| Compound | Space group | System | Theory | Remark | Result |
|---|---|---|---|---|---|
| GaN | - | W interstitial, charge +1, spin 1/2, about Cs symmetry, nucleus: Ga with 4 N at 1.93 to 1.96 Å, 4.01 Å from the atom with the most spin, mean of 2 alike | HSE06 hybrid DFT | the sign means little, as η is near 1 | CQ(⁶⁹Ga) 9.23 MHz; quadrupolar asymmetry parameter ηQ 0.91 |
| β-Ga₂O₃ | C2/m, no. 12 | complex formed by an O self-interstitial and a substitutional Hf impurity at the Ga site, charge 0, spin 1/2, on the Ga site with 6 O at a mean 2.00 Å, about C1 symmetry, nucleus: Ga with 4 O at 1.83 to 1.89 Å, 2.37 Å from the atom with the most spin | DD-PBE0 on HSE06 geometries | this charge is never the stable one | CQ(⁶⁹Ga) 27.0 MHz; atomic spin population (Voronoi partitioning) -0.006 electrons |